r2SCAN predicts that NbTiGe [P4/nmm] has a nearest-neighbour spacing d(Ti–Ti) of 2.59 Å, a NN Ti–Ge separation of 2.67 Å and a NN Nb–Ge separation of 2.70 Å.
r²SCAN+U gives BaV2SbO8 [P-3] an electronic DOS at the Fermi energy of 0.20 per eV per atom.